At the HSE06 level, a Co_Hf center in HfSiO₄ (I4₁/amd) (charge +1, spin 3, about C1 symmetry, nucleus: O with 1 Si at 1.67 Å and 1 Hf at 2.15 Å, 2.86 Å from the atom with the most spin) (remark: a lower, rearranged state exists; the ground state is unsure) shows an isotropic ¹⁷O hyperfine coupling a of -8.05 MHz, an axial ¹⁷O hyperfine coupling b (A∥ = a + 2b) of -19.3 MHz, a quadrupole coupling eQVzz/h of ¹⁷O of -12.4 MHz, a field-gradient asymmetry η of 0.65, a net spin on the atom (in its Voronoi cell) of 0.734 electrons and a net s spin on the atom (in its PAW sphere) of 0.011 electrons. According to HSE06, Y_La–Y_La in A-type La₂O₃ (charge +1, spin 1/2, about Cs symmetry, nucleus: O with 2 Y at 2.28 Å, 1 O at 2.36 Å and 2 La at 2.50 to 2.74 Å, 2.36 Å from the atom with the most spin) has an isotropic ¹⁷O hyperfine coupling a of -53.2 MHz, an axial ¹⁷O hyperfine coupling b (A∥ = a + 2b) of -59.0 MHz, a quadrupole coupling eQVzz/h of ¹⁷O of -6.63 MHz, a field-gradient asymmetry η of 0.07, a net spin on the atom (in its Voronoi cell) of 0.372 electrons and a net s spin on the atom (in its PAW sphere) of 0.009 electrons.